crystal  symmetry  system  theory  remark  result
Mg4Zn2S4TeSe  No. 8  [001], [010] shear strain component = +1.5%  r²SCAN  -  softest optical mode frequency at q = 0 (negative if unstable) 63.21 cm^-1
AgLiCdSiS4  No. 82  -  MACE-MPA-0 (machine-learned potential)  -  softest optical mode frequency at q = 0 (negative if unstable) 45.38 cm^-1
HfPtS4  No. 164  (0001)-plane biaxial strain: +2%  SevenNet-0+D3(BJ) (machine-learned potential)  -  softest optical mode frequency at q = 0 (negative if unstable) 32.33 cm^-1
Na2CuSbS4  No. 121  -  PBEsol  -  softest optical mode frequency at q = 0 (negative if unstable) 70.00 cm^-1
RbLiSnCl6  No. 149  under 2 GPa pressure  r²SCAN  -  softest optical mode frequency at q = 0 (negative if unstable) 44.91 cm^-1; average electronic part of the relative permittivity 2.725; long-wavelength refractive index n_∞ averaged over polarisation directions 1.651; signed birefringence (n_ε − n_ω) -0.065
K2WOCl5  I4mm  -  PBEsol  -  softest optical mode frequency at q = 0 (negative if unstable) -41.48 cm^-1
Ba2LaRuO6  No. 2  (100)-plane biaxial strain: +1%, cell clamped out of plane  r²SCAN  not the ground state  softest optical mode frequency at q = 0 (negative if unstable) 50.45 cm^-1
chalcopyrite ZnGeAs2  -  under uniaxial strain of -2% in the [100] direction  HSE06  -  softest optical mode frequency at q = 0 (negative if unstable) 73.23 cm^-1
InGa2AlSb2As2  No. 8  under uniaxial strain of -1% in the [001] direction  SevenNet-0 (machine-learned potential)  -  softest optical mode frequency at q = 0 (negative if unstable) 51.91 cm^-1
α-Al4SiC4  -  (0001)-plane biaxial strain: -1.5%  PBEsol  -  softest optical mode frequency at q = 0 (negative if unstable) 80.05 cm^-1
Sc2TeS  No. 160  (11-20)-plane biaxial strain: +2%, cell clamped out of plane  r²SCAN  -  softest optical mode frequency at q = 0 (negative if unstable) 129.5 cm^-1
Cd3Hg2SeTe4  No. 160  (10-10)-plane biaxial strain: -2.4%  SevenNet-0 (machine-learned potential)  -  softest optical mode frequency at q = 0 (negative if unstable) 15.10 cm^-1
BaAg2SiS3Se  No. 1  -  r²SCAN  -  softest optical mode frequency at q = 0 (negative if unstable) 38.64 cm^-1
SiSe2F5  No. 12  [100], [010] shear strain component = +1.5%  r²SCAN+D3(BJ)  -  softest optical mode frequency at q = 0 (negative if unstable) 48.87 cm^-1
Sc2AlN3  No. 12  [010], [100] shear strain component = +1.5%  r²SCAN  -  softest optical mode frequency at q = 0 (negative if unstable) 73.77 cm^-1
ZrAu2Zn  P4/mmm  -  PBEsol  -  softest optical mode frequency at q = 0 (negative if unstable) 74.37 cm^-1; phonon-limited basal-plane resistivity at 300 K 13.53 μΩ·cm; c-axis resistivity due to electron-phonon scattering at 300 K 19.62 μΩ·cm; electron-phonon mass enhancement parameter λ 0.543; mean free path of electrons at 300 K 6.985 nm
TaNb2Sb3  No. 44  -  SevenNet-l3i5+D3(BJ) (machine-learned potential)  -  softest optical mode frequency at q = 0 (negative if unstable) 31.31 cm^-1
B4AsSb3  R3m  -  r²SCAN  -  softest optical mode frequency at q = 0 (negative if unstable) 79.15 cm^-1
Ca3AlO  No. 221  under uniaxial strain of -0.5% in the [110] direction  SOGGA  -  softest optical mode frequency at q = 0 (negative if unstable) 149.0 cm^-1
SrCu2Sn2  C2/m  +2% uniaxial strain along [001]  PBEsol  -  softest optical mode frequency at q = 0 (negative if unstable) 93.54 cm^-1
LaZrPd2Sb2  No. 164  -  SevenNet-0 (machine-learned potential)  -  softest optical mode frequency at q = 0 (negative if unstable) 51.17 cm^-1
B5N2As3  No. 44  -  r²SCAN  -  softest optical mode frequency at q = 0 (negative if unstable) 136.9 cm^-1
CoNiCuAl3  No. 156  -  PBEsol  -  softest optical mode frequency at q = 0 (negative if unstable) 127.0 cm^-1; phonon-limited basal-plane resistivity at 300 K 8.396 μΩ·cm; c-axis resistivity due to electron-phonon scattering at 300 K 10.02 μΩ·cm; electron-phonon mass enhancement parameter λ 0.209; mean free path of electrons at 300 K 17.42 nm
Ba3Mg2Cu2As4  P-3m1  -  PBEsol  -  softest optical mode frequency at q = 0 (negative if unstable) 47.75 cm^-1